monoclinic Cu3BiCs2S4 (P2_1/m) by r²SCANh => E_form -0.73 eV/atom
tetragonal V2Ti4Sr5KN12 (P4mm) by PBEsol => E_form -1.32 eV/atom
V2NiH6 (C2/m) by r2SCAN => E_form -0.14 eV/atom
cubic TiGeNOF9 (P2_13) by r2SCAN => E_form -2.51 eV/atom